Calculated properties

With rev-vdW-DF2, we obtain for AlCl₃ adsorbed on the Cl-precovered (7.5 nm⁻²), Al/Ni-terminated NiAl(110) surface (A = 0.94 nm²) (remark: the layer rearranges into a higher form than its reference, and a lower one may exist; an adsorbed state may be short-lived) a nearest surface Ni distance from adsorbate Al of 2.54 angstrom, a nearest surface Al distance from adsorbate Cl of 2.33 angstrom and a d<sub>max</sub>(Al-Cl) within the adsorbate of 2.33 angstrom.